First-principles data

formula, symmetry, system, theory, remark, result, measured
ZnHgS₂, P4̄m2, -, PBEsol, -, elastic constant C13 62.05 GPa; elastic constant C33 91.85 GPa; elastic constant C44 32.36 GPa; Poisson's ratio (Hill average) 0.353; longitudinal speed of sound in a polycrystal 4.026 km/s; transverse speed of sound in a polycrystal 1.918 km/s, -
WMoN₂, Pmm2, "under uniaxial strain of +2% in the [100] direction, other dimensions fixed", revTPSS, "doubtful: the average over energy may be far from the value at the Fermi level itself, and can even change the other way", density of states within about 0.2 eV of the Fermi level 0.541 states/eV per atom, -
Ta2MoZn, Fm-3m, -, PBEsol, -, shear modulus (Hill average) 47.08 GPa; Young's modulus (Hill average) 131.3 GPa; elastic constant C11 230.4 GPa; elastic constant C12 195.7 GPa; elastic constant C44 89.27 GPa; Poisson's ratio (Hill average) 0.394, -
beta-gallium oxide, C2/m, +3% uniaxial strain parallel to [100], PET-OMat-S (machine-learned potential), -, "energy relative to the unstrained cell 4.230 meV/atom; uniaxial stress, positive in tension 4.082 GPa", -
CdZn₃Se₂Te₂, Pm, under biaxial strain of +1.2% in the (001) plane, r2SCAN, doubtful, hole mass (harmonic mean over directions) 0.483 m_e, -
TaNb2P3, Cm, +4.5% shear strain between [001] and [010], PBEsol, -, mean distance to the nearest neighbour 2.474 Å; shortest distance from Ta to its first shell of neighbours 2.475 Å; longest distance from Ta to its first shell of neighbours 2.577 Å, -
ScB₃N₄, Imm2, lattice parameters set to AlB₃N₄ values, PBE+D3(BJ), -, mean distance to the nearest neighbour 1.489 Å; mean distance from the Sc site to its 3 nearest neighbours 1.758 Å, -
ZnCl2, I-42d, -, PBE+D3(BJ), without LO-TO splitting, highest zone-center phonon 295 cm-1, -
fcc cobalt, -, -, PBEsol, -, magnetic moment 1.6 μB/atom, "saturation moment per atom = 1.7 μB (fcc, approximate value)"
18H-silicon carbide, -, -, PBE0@PBE, -, calculated smallest direct gap 4.827 eV, "SiC (3C, F-43m): smallest direct gap = 5.8 eV (X5v-X1c critical point transition, assigned with band calculation, reflectivity)"
Sn4Se5S3, Cm, "+4.5% uniaxial strain along [001], other dimensions held", MACE-MPA-0+D3(BJ) (machine-learned potential), -, "energy relative to the unstrained cell 3.772 meV/atom; uniaxial stress, positive in tension 1.072 GPa", -
Ag₃ScF₂Cl₄, I4/mmm, lattice parameters set to Na₃ScF₂Cl₄ values, r2SCAN, -, electron effective mass 0.60 m_e, -
In2Ga3PAs4, R3m, -, PBE+D3, -, bulk modulus 60 GPa, -
HfZr₂TiO₈, Pm, under biaxial strain of -2.25% in the (100) plane, PBEsol, doubtful, hole mass (harmonic mean over directions) 1.361 m_e, -
B₂NP, Amm2, under 2 GPa, GFN1-xTB (tight binding), -, volume 11 Å³/atom, -
ZrPt2Se6, P-3m1, on the lattice of TiPt2Se6, PBE+D3(BJ), -, mean distance to the nearest neighbour 2.559 Å; mean distance from the Zr site to its 6 nearest neighbours 2.678 Å, -